{"formula": "N at the Σ9 (221)[1-10] symmetric tilt grain boundary in fcc Rh", "case": "one solute atom per 0.87 nm²", "xc": "r²SCAN", "remark": "only its sign was checked against measurements; the host has moments that may be an artifact", "Δ(2γ_int) per solute atom in the Rice-Wang model, solute in the as-cleaved position (negative = embrittling) [eV]": -1.00, "change in work of separation per unit area (solute left in its as-cleaved position) [J/m^2]": -0.18}
{"formula": "amorphous In-Ga-Zn oxide (In:Ga:Zn = 2:1:3)", "case": "O atom (bonded to 2 In and 2 Zn; 3.22 Å from the defect) at an O vacancy (charge 0; the missing O was bonded to 2 In and 1 Zn; nearest metals Zn at 1.7 Å, In at 1.9 Å, In at 2.1 Å, In at 3.3 Å and Zn at 3.5 Å)", "xc": "LAK on r2SCAN geometries", "remark": "such values missed their lab check; a learned potential made the glass; it may ionize in a larger cell", "C_Q (e²qQ/h) of ¹⁷O [MHz]": -1.74}
{"formula": "dissociation of adsorbed CH2NH into adsorbed CHNH and H on the Al/Ir-terminated IrAl(110) surface", "xc": "optB88-vdW//rev-vdW-DF2", "remark": "not checked against measurements", "reaction energy at infinite separation of the adsorbed species [eV]": -0.22}
{"formula": "C in place of one Si atom 3.2 Å below the Si-terminated Mo3Si(110) surface", "case": "C relaxes off the site", "xc": "r2SCAN+rVV10 on rescaled rev-vdW-DF2 geometries", "remark": "the same calculation in rev-vdW-DF2 missed its lab check on pure metals", "ΔEf(C_Si) vs. CH4(g) − 2 H2(g) and solid Si [eV]": 5.27}
{"formula": "Ru_i in amorphous Al3O3N", "case": "mean over cells' lowest sites", "xc": "DD-PBE0 on r2SCAN geometries", "remark": "not checked against measurements; a learned potential made the glass", "(4+/3+) transition level above the valence band [eV]": 1.23, "(3+/2+) triple donor level above the valence band [eV]": 2.17, "(2+/+) double donor level above the valence band [eV]": 3.07, "(+/0) donor level above the valence band [eV]": 3.94, "(0/-) acceptor level above the valence band [eV]": 4.55}
{"formula": "rutile TiO2", "case": "silver replacing titanium", "xc": "r2SCAN with HSE06 band edges", "remark": "such peaks were too low in GaN", "peak photon energy emitted if hole capture by the -3 charge state is radiative [eV]": 1.23}
{"formula": "surface reaction CH3CH(CH3)C(CH3)CH3_ads → CH3C(CH3)C(CH3)CH3_ads + H_ads on single-crystal Ru(0001)", "xc": "rev-vdW-DF2", "remark": "this method missed its lab check; no saddle, as the path falls straight to the products", "Ea along the proposed path (from the adsorbed reactant) [eV]": 0.23}
{"formula": "gaseous ReMe4⁻", "case": "singlet, anion of: tetramethylrhenium", "xc": "r2SCAN-D4//ωB97X-D3(BJ)", "singlet–triplet splitting ΔEST (triplet minus singlet, no ZPE) [eV]": 0.34}
{"formula": "gas-phase dissociative electron attachment e⁻ + AlH(OMe) → AlH⁻ + OCH3", "xc": "CCSD(T)//ωB97X-D3(BJ)", "remark": "not checked against measurements", "thermochemical threshold Eth(0 K) [eV]": 3.24}
{"formula": "m-HfO2 (space group P21/c) with substitutional La at 3.12% and Gd at 3.12% of cation sites plus charge-compensating vacancies at 1.56% of O sites", "case": "stress-free, one quasi-random Hf30LaGdO63 cell", "xc": "r2SCAN+rVV10", "effective number of nearest neighbors of O": 3.4, "mean bond distance of O to its bonded neighbours [Å]": 2.132}
{"formula": "amorphous In-Ga-Zn oxide (In:Ga:Zn = 1:3:2)", "case": "Zn atom (neighbours O at 1.90, 1.95 and 2.09 Å; nearest metal Zn at 2.82 Å; 1.38 Å from the defect) at an O vacancy holding one H (charge 0; as H on metal; the missing O was bonded to 1 Ga and 3 Zn; nearest metals Zn at 1.4 Å, Ga at 1.8 Å, Ga at 3.2 Å, Zn at 3.4 Å and Ga at 3.6 Å)", "xc": "r²SCAN", "remark": "a learned potential made the glass; this form is never the stable one in HSE06", "spin-up minus spin-down s-electron count in the atomic PAW sphere [electrons]": 0.034, "atomic p spin population (PAW sphere) [electrons]": 0.035, "nd↑ − nd↓ in the atom's PAW sphere [electrons]": 0.009}
{"formula": "single gas-phase pair of neutral F atoms", "case": "lowest electronic state found, head-on collision, by centre-of-mass energy", "xc": "scalar-relativistic MP2", "remark": "not checked against measurements; less sure, as one determinant describes the pair poorly", "minimum internuclear distance at a collision energy of 300 eV [Å]": 0.4479}
{"formula": "t-phase Hf0.5Zr0.5O2 (P42/nmc) with 18.8% Yb (cation-site basis) and 4.69% compensating O vacancies (O-site basis)", "case": "stress-free, one quasi-random Hf13Zr13Yb6O61 cell", "xc": "r2SCAN+rVV10", "remark": "nearer to cubic than to tetragonal", "average QTAIM atomic charge of Yb [e]": 2.23, "average QTAIM atomic charge of Hf [e]": 2.73, "average QTAIM atomic charge of Zr [e]": 2.69, "average QTAIM atomic charge of O [e]": -1.37}
{"formula": "combined attack of HF and H3O⁺ in water that cleaves the Ti–N bond of the oxidized titanium nitride surface model Ti(OH)3-NH2", "case": "3 further explicit waters, etchant at 1 mol/L, its parts already together, a path on which the metal first binds the new group", "xc": "ωB97M-V/C-PCM//B3LYP-D4", "remark": "this method missed its lab check; includes the metal's uptake of water; the metal may hold too few waters", "relative Gibbs energy of the pre-reactive complex (25 °C, separated reactants as zero) [kJ mol⁻¹]": -71.8, "G(TS1) − ΣG(isolated reactants) at 25 °C (Ti–F bond formation and 2 H transfers) [kJ mol⁻¹]": -53.5, "intermediate free energy referenced to the free reactants (bond not yet broken, entering group other than water bonded to the metal, 25 °C) [kJ mol⁻¹]": -114.0, "Gibbs free energy of TS2 (Ti–N bond cleavage with H transfer) relative to the separated reactants at 25 °C [kJ mol⁻¹]": -68.8, "relative free energy of the product complex (PC) at 25 °C, with the sum of the isolated reactants set to zero [kJ mol⁻¹]": -99.7}
{"formula": "Mo2N", "sg": "I4_1/amd", "case": "copper impurity atoms dissolved, rich limits set by the pure elements or spontaneous vacancies, ignoring other compounds", "xc": "PBEsol on r2SCAN geometries", "remark": "the same calculation in r2SCAN missed its lab check; the host's order may not be its lowest; the perfect host can distort, which makes this less sure; may not be converged with the cell's size; this route is in doubt", "activation energy for Mo-vacancy-mediated diffusion at equilibrium under Mo-rich conditions, referenced to the most stable site [eV]": 3.24, "activation energy for Mo-vacancy-mediated diffusion at equilibrium under N-rich conditions, referenced to the most stable site [eV]": 2.95}
{"formula": "hydroxylated α-Al2O3(0001) surface with 15.3 bridging OH groups per nm²", "case": "C atom (in C9H21O3Ti; bonded to H, O and 2 C; one of 3 alike) of the adsorbed product of the step O-H* + Ti(OiPr)4 → O-Ti(OiPr)3* + iPrOH, coverage 0.73 per nm²", "xc": "r2SCAN ΔSCF on r2SCAN+rVV10 geometries", "remark": "its lab check passed, but had no case like this; the product may have lower forms", "C 1s BE (vs. E_vac of the adsorbate-free surface, one-point calibration to experiment) [eV]": 290.32}
{"formula": "pristine molybdenum (110) substrate", "case": "Cl atom (in C10H9ClHf; bonded to Hf, and to 3 Mo of the surface) of reacted HfCp2Cl2 (split into C10H9ClHf (on Mo), H (on Mo) and Cl (on Mo)), coverage 0.89 per nm²", "xc": "RPBE ΔSCF on r2SCAN+rVV10 geometries", "remark": "not checked against measurements; other products may be lower", "core-level Cl 2p3/2 binding-energy shift (relative to Cl bonded to Hf in gaseous HfCp2Cl2, after adding the adsorbate-free surface's work function) [eV]": 0.06}
{"formula": "non-crystalline Ga-Zn oxide of metal composition Ga:Zn = 1:1", "case": "Zn atom (neighbours O at 1.95, 1.96 and 2.15 Å; H at 1.64 Å; nearest metal Ga at 2.81 Å; 1.64 Å from the defect) at an O vacancy holding one H (charge -1; as H on metal; the missing O was bonded to 2 Ga and 2 Zn; nearest metals Ga at 1.5 Å, Ga at 1.6 Å, Zn at 1.9 Å, Zn at 2.4 Å and Zn at 2.9 Å)", "xc": "r2SCAN ΔSCF", "remark": "not checked against measurements; a learned potential made the glass; metals trap two of the electrons, and in HSE06 such forms are almost never as stable as charge +1; without the cell's charged background, about 0.2 eV higher per unit of positive charge", "Zn 2p core-level binding energy shift relative to the Zn average in the defect-free film [eV]": -0.26}
{"formula": "rutile TiO2 with 1 Ge for Ti in 8 formula units", "case": "(110) film at +2% biaxial strain, space group Cm, the ideal rutile cell's axes a ≤ b", "xc": "LDA", "remark": "not checked against measurements; functionals disagree on whether it's polar; for one orientation of the dopants; the soft mode is very sensitive to the pseudopotentials; the cell is polar, so this may be a frozen ferroelectric's response; undoped rutile TiO2 comes out much too soft; includes local shifts around the defects", "ionic polarization calculated from formal charges [μC cm⁻²]": 7.0}
{"formula": "YSi", "sg": "Cmcm", "case": "complex of one Y atom on an Si site and one Si vacancy", "xc": "PBEsol", "remark": "the same calculation in r2SCAN missed its lab check on diffusion in compounds", "E_f,eff (300 °C, stoichiometric composition) [eV]": 5.40}
{"formula": "silanol-terminated SiO2(101) in the α-cristobalite structure, αOH = 4.9 OH/nm² (single silanols only)", "case": "reaction O-AlEt2* → O-AlHEt* + CH2=CH2 (β-hydride elimination; following O-H* + AlEt3 → O-AlEt2* + C2H6; the grafted Al is bonded to one O and one OH of the surface), 1.63 nm² cell", "xc": "HSE06-D3(BJ)//r2SCAN+rVV10", "remark": "not checked against measurements", "activation barrier [eV]": 2.05, "reverse reaction barrier relative to the adsorbed product state [eV]": 0.58}
{"formula": "the gas-phase dissociative electron attachment e⁻ + SnF2(NH2)2 → SnF(NH2)2⁻ + F", "xc": "B2GP-PLYP-D3(BJ)//ωB97X-D3(BJ)", "remark": "not checked against measurements", "thermochemical threshold Eth(0 K) [eV]": 2.25}
{"formula": "second transition state for cleavage of the Si–O bond in the SiO2 cluster model Si(OSiH3)2F-OSiH3 by H2F3⁻ in water", "case": "3 further explicit waters, etchant at 1 mol/L, associative path; at this point: Si-O breaks and 2 H transfers", "xc": "ωB97M-V/SMD//B3LYP-D4", "WBI of the Si–O bond to the leaving group": 0.20, "charge of the central Si in Knizia's intrinsic atomic orbital scheme [e]": 2.01, "leaving O atom charge (IAO) [e]": -0.88}
{"formula": "near-interfacial V_O defect with one S atom added, a-HfO2 on a-InGa3Zn2O8", "case": "0.7 Å into the amorphous InGa3Zn2O8 from interface 1", "xc": "TASK", "remark": "one site in one model; a metastable level in HSE06; includes a wider rearrangement of the stack; its depth differs with its charge; the same calculation in HSE06 missed its lab check", "E(+4/+3) − EV, with EV of amorphous InGa3Zn2O8 [eV]": 1.17, "E(+3/+2) − EV, with EV of amorphous InGa3Zn2O8 [eV]": 1.37}